Simulation summary

Q: What does rev-vdW-DF2 give for a Hf dopant on a Ti site (Hf$_{\mathrm{Ti}}$) in titanium rhodium nickel boride (Ti$_{2}$Rh$_{4}$Ni$_{2}$B) (I4/mmm, #139) (site fraction 1/8) (remark: doubtful: it includes the strain energy of another functional's geometry)?
A: The ΔE$_{sub}$ is -0.73 eV.

Task: estimate the r²SCAN result for Y substituting for Ca in CaBiO2I (I4mm) (1 in 5).
Answer: ΔE$_{sub}$ -0.28 eV

Q: What does r²SCAN give for Sb substituting for Te (site 1 of 2) in Hf2Se3Te (P3m1) (1 in 8) (remark: doubtful: it includes the strain energy of another functional's geometry)?
A: The ΔE$_{sub}$ is 1.54 eV.

Q: What does rev-vdW-DF2 give for a Sb dopant on a Bi site (Sb$_{\mathrm{Bi}}$) in titanium tin bismuth nitride (Ti$_{4}$SnBiN$_{2}$) (P-6m2, #187) (site fraction 1/4) (remark: doubtful: it includes the strain energy of another functional's geometry)?
A: The ΔE$_{sub}$ is -0.65 eV.

Q: What does LDA give for a Si dopant on a Ga site (Si$_{\mathrm{Ga}}$) in gallium selenide (Ga$_{2}$Se$_{5}$) (I4/m, #87) (site fraction 1/8) (remark: doubtful: it includes the strain energy of another functional's geometry)?
A: The ΔE$_{sub}$ is 1.47 eV.

Task: estimate the GGA-PBEsol result for a Rb dopant on a Sr site (Rb$_{\mathrm{Sr}}$) in melilite-type MgO$_{7}$Si$_{2}$Sr$_{2}$ (site fraction 1/8).
Answer: ΔE$_{sub}$ 5.40 eV

Q: What does GGA-PBEsol give for Cu substituting for Au (8-fold site) in Sr3Au3Al2 (P21/m) (1 in 12)?
A: The ΔE$_{sub}$ is 1.57 eV.

Task: estimate the LDA result for a Mo dopant on a Zn site (Mo$_{\mathrm{Zn}}$) in zincblende SZn (F-43m, #216) (site fraction 1/16) (remark: doubtful: it includes the strain energy of another functional's geometry).
Answer: ΔE$_{sub}$ 3.71 eV

Task: estimate the GGA-PBEsol result for an In dopant on a Zn site (In$_{\mathrm{Zn}}$) in perovskite GeO$_{3}$Zn (Pnma, #62) (site fraction 1/8) (remark: doubtful).
Answer: ΔE$_{sub}$ 1.01 eV

Task: estimate the GGA-PBEsol result for a Pd dopant on a Ni site (Pd$_{\mathrm{Ni}}$) (site 1 of 5) in intermetallic VNi$_{14}$Ga (P4/mmm, #123) (site fraction 1/28).
Answer: ΔE$_{sub}$ 0.28 eV

Q: What does vdW-DF give for a Zr dopant on a La site (Zr$_{\mathrm{La}}$) in intermetallic La$_{3}$HfBi$_{5}$ (P6$_{3}$/mcm, #193) (site fraction 1/12) (remark: doubtful: it includes the strain energy of another functional's geometry)?
A: The ΔE$_{sub}$ is 2.45 eV.

Task: estimate the SevenNet-0+D3(BJ) (machine-learned potential) result for Ge substituting for Sb (site 2 of 5) in BiSb5S2Te7 (P1) (1 in 10).
Answer: ΔE$_{sub}$ 0.10 eV

Task: estimate the LDA result for Pb substituting for Cu in Cu3Sn (P63/mmc) (1 in 18) (remark: doubtful: it includes the strain energy of another functional's geometry).
Answer: ΔE$_{sub}$ 2.05 eV

Task: estimate the HSE result for a P dopant on a N site (P$_{\mathrm{N}}$) in BIrNSr (P4/nmm, #129) (site fraction 1/8).
Answer: ΔE$_{sub}$ 1.56 eV

Task: estimate the PET-OMat-S (machine-learned potential) result for a Hg dopant on a Zn site (Hg$_{\mathrm{Zn}}$) in intermetallic Sc$_{3}$Cu$_{2}$Zn (P4/mmm, #123) (site fraction 1/4).
Answer: ΔE$_{sub}$ -0.05 eV

Q: What does r²SCAN give for a P dopant on an O site (P$_{\mathrm{O}}$) in ordered Mg$_{0.25}$Cd$_{0.25}$Zn$_{0.5}$O (I-4, #82) (site fraction 1/16)?
A: The ΔE$_{sub}$ is 5.13 eV.